Compound & Space group & Method & Result \\
\hline
Ba2CuSn2F14 & C2/c & r²SCAN+U & average Bader charge of Ba 1.78 e; average Bader charge of Cu 1.44 e; average Bader charge of Sn 2.82 e; average Bader charge of F -0.76 e \\
Ba2FeO4 & Pnma & HSE06 & maximum magnitude of the atomic-sphere moment μ(Fe) 2.96 μB; maximum magnitude of the atomic-sphere moment μ(O) 0.15 μB \\